{"compound": "BaSrNiH₄", "space_group": "Cmcm", "method": "hybrid DFT (HSE06)", "cell volume per atom [Å^3/atom]": 15.8}